Simulation summary

crystal; space group; system; method; remark; κl,avg (300 K, BTE, r2SCAN, mass of one element modified) [W/mK]; phonon thermal conductivity κph in the highest-κ direction at 300 K, from the Boltzmann equation with r2SCAN and a modified mass for one element [W/mK]; lattice thermal conductivity along the least conductive direction at 300 K (BTE, r2SCAN, one element's atomic mass modified) [W/mK]; κL,max/κL,min at 300 K (r²SCAN, BTE, mass of one element modified); direction-averaged κL at 300 K without isotope scattering (r2SCAN phonon BTE, modified atomic mass for one element) [W/mK]; BTE-calculated LTC along the a axis at 300 K using r2SCAN with one element assigned a different mass [W/mK]
SrPd₃O₆; #65; temperature: 300, mass of: Sr, mass: 300.0; Boltzmann equation in r²SCAN, with Sr's mass set to 300; without scattering by electrons; 29.71; 36.15; 25.63; 1.41; 31.37; 27.34